DFT results

ZnSiO3 ilmenite, Cr substitutional on Si, 1 out of 8; DFT (PBEsol); net spin magnetic moment per cell: 2.001 μ_B; largest on-site spin moment: 1.961 μ_B
monoclinic Cu4ZnCdSn2S8 [#5]; HSE06 hybrid DFT; E_f: -0.54 eV atom⁻¹
monoclinic magnesium vanadium oxide (MgV2O6) [#15], (0 0 1) surface, 5.4 Å thick; DFT (PBEsol); CBM depth below vacuum: 4.64 eV
monoclinic potassium cadmium chloride (K2CdCl4) [#12], (1 0 0) surface, 17.2 Å thick; HSE06 hybrid DFT; surface energy: 0.20 J/m2
cubic RuAl12 intermetallic [#204]; r2SCAN+rVV10; E_f: -0.18 eV atom⁻¹
FeCo2Ni2 [R-3m], (10-11) surface, 4.2 Å film; DFT (PBEsol); mean nearest-neighbor separation: 2.373 Å; height difference between the highest and lowest nuclei in the film: 3.443 Å; min. internuclear distance: 2.354 Å
hexagonal magnesium cadmium zinc oxide (MgCdZnO3) [#186], neutral Zn on the Mg site, supercell size: 48 atoms, reference: pure elements; HSE06 hybrid DFT (remark: doubtful: it includes the strain energy of another functional's geometry); formation energy E_f: 2.36 eV
BaMgPdAl [R3m], Pb substituting for Al, 1 in 8; HSE06 hybrid DFT (remark: doubtful: it includes the strain energy of another functional's geometry); substitution energy E_sub: -0.14 eV
rhombohedral indium lead bromide (In2PbBr6) [#146], Hg substitutional on In (site 1 of 2), 1 out of 8; DFT-LDA; net spin magnetic moment per cell: 0.991 μ_B; largest on-site spin moment: 0.122 μ_B
CaF2-type PtAl2, Mn substitutional on Al, 1 out of 16; DFT (PBEsol); electronic DOS in a window of about ±0.4 eV centered on the Fermi energy: 0.428 states/eV per atom; DOS spin polarization near EF: -8.10 %; net spin magnetic moment per cell: 3.88 μ_B; largest on-site spin moment: 3.666 μ_B
orthorhombic lead oxide (Pb3O4) [#55], Mn substitutional on Pb (site 2 of 2), 1 out of 12; r2SCAN meta-GGA (remark: doubtful: the moment doesn't fit the electron count, so bands are partly filled on this k-mesh); net spin magnetic moment per cell: 3.556 μ_B; largest on-site spin moment: 3.239 μ_B
monoclinic Be2Cu4SnGeS8 [#5]; MS2 (remark: doubtful: it includes the strain energy of another functional's geometry); ΔE_mix vs. I-4 BeCu2GeS4 and I-4 BeCu2SnS4: 4.298 meV per atom
CsRbY2Se4 [P-6m2], neutral Se vacancy (site 2 of 2), 32-atom cell; DD-PBE0; calculated largest eigenvalue gap in the neighborhood of the Fermi level: 1.992 eV; calculated gap between the highest occupied and lowest unoccupied levels: 0.935 eV; net spin magnetic moment per cell: 0.000 μ_B; largest on-site spin moment: 0.000 μ_B
rhombohedral Co2Ag2Cu intermetallic [#160]; SevenNet-l3i5 (machine-learned potential); elastic constant C44: 36.82 GPa; νH: 0.352; polycrystalline longitudinal sound velocity: 4.750 km/s; transverse elastic wave velocity in the polycrystal: 2.268 km/s; Debye temperature ΘD from the average sound velocity: 314.2 K
tetragonal Ti2Ni2CuAl5 intermetallic [#127]; r2SCAN meta-GGA; E_f: -0.46 eV atom⁻¹
Ba2SiS4 [P21/m], neutral Ba vacancy (8-fold site), 28-atom cell; r2SCAN meta-GGA; largest on-site spin moment: 0.192 μ_B
tetragonal barium magnesium silicide (BaMg2Si2) [#139], La substitutional on Ba, 1 out of 5; PET-OMat-S (machine-learned potential); substitution energy E_sub: -0.27 eV
magnesium arsenide (MgAs2), (001)-cut slab, thickness ≈ 8 Å, Bi substituted for the outermost As; r2SCAN meta-GGA; CBM depth below vacuum: 3.16 eV
AgInS2 [Pmn21], (100) surface, 4.1 Å film; PBEsol+D3(BJ) (remark: doubtful: it includes the strain energy of another functional's geometry); surface energy: 0.55 J/m2
monoclinic Sr4CuAg3Zn2 intermetallic [#8]; DFT (PBEsol); electronic DOS in a window of about ±0.4 eV centered on the Fermi energy: 0.547 states/eV per atom; highest zone-center phonon frequency of the computed cell: 189.2 1/cm; ΔE_mix vs. Immm Sr2Cu2Zn and Immm Sr2Ag2Zn: 4.247 meV per atom
Ti2VGe6 [C222], (001) surface, 13.4 Å film; WC; electronic DOS in a window of about ±0.2 eV centered on the Fermi energy: 0.694 states/eV per atom
VRu2Zn [Immm]; PET-OMAD-S (machine-learned potential); shear modulus (VRH average): 93.38 GPa; VRH Young's modulus: 247.4 GPa; elastic constant C11: 329.9 GPa; elastic constant C12: 187.6 GPa; elastic constant C44: 111.6 GPa; νH: 0.325
trigonal Ba6NiCu intermetallic [#163], (10-10) surface, 13.2 Å thick; BLYP; E_vac − EF: 0.67 eV
tetragonal hafnium titanium oxide (HfTiO4) [#109]; PBE0; calculated band gap: 4.80 eV; vs experiment: HfTiO4 (orthorhombic, Pbcn): optical gap = 3.42 eV (film, annealed, indirect allowed transition, XPS Hf:Ti 0.38:0.62, optical absorption)
trigonal RbGeSbBr6 [#149]; HSE06 hybrid DFT; a: 7.277 Å; unit-cell parameter c: 7.716 Å
Sr2Sn2Bi intermetallic, (110)-cut slab, thickness ≈ 9 Å, indices referred to the ordered cell, Ge substituted for the outermost Sn; HSE06 hybrid DFT; E_vac − EF: 3.05 eV
cubic BaBi3 intermetallic [#221]; r2SCAN+SOC (remark: doubtful: it includes the strain energy of another functional's geometry); E_f: -0.55 eV atom⁻¹
tetragonal Rb2TeO4 [#139], neutral Ar at an interstitial site, periodic cell with 35 atoms; HSE06 hybrid DFT; calculated largest eigenvalue gap in the neighborhood of the Fermi level: 2.922 eV; calculated gap between the highest occupied and lowest unoccupied levels: 2.922 eV
Rb2HfClBr5 [I4mm], Te substituting for Br (5-fold site), 1 in 20; r2SCAN meta-GGA (remark: doubtful: the cell's symmetry or starting geometry may have kept it from a lower structure); calculated largest eigenvalue gap in the neighborhood of the Fermi level: 1.648 eV; calculated gap between the highest occupied and lowest unoccupied levels: 0.815 eV
Ni2AuCu [P4mm], Pt substituting for Ni (12-fold site), 1 in 16; DFT (PBEsol) (remark: doubtful); net spin magnetic moment per cell: 7.095 μ_B
monoclinic TaAu5 intermetallic [#12]; r2SCAN+SOC; electronic DOS in a window of about ±0.2 eV centered on the Fermi energy: 0.434 states/eV per atom
tetragonal strontium tantalum niobium oxide (Sr2TaNbO6) [#123], neutral Ta interstitial, supercell size: 30 atoms, reference: pure elements; DFT (PBEsol); formation energy E_f: 7.20 eV